* Mn5Ga2Al [No. 139]: r2SCAN meta-GGA bulk modulus K 72 GPa
* rutile MgF2: r2SCAN+rVV10 magnetic moment 0.00 Bohr magnetons per atom
* CaCoC2 [Amm2], double counting: fixed, kelvin: 600: r2SCAN+DMFT at 600 K with a fixed double counting magnetic-ion character at the poorer band edge in DMFT, set to 0 if gapless or if a wide band determines the gap 0.00 %
* La4Y2O9 [No. 12]: r2SCAN meta-GGA theoretical density 6.30 g/cc, energy of cohesion 7.01 eV atom⁻¹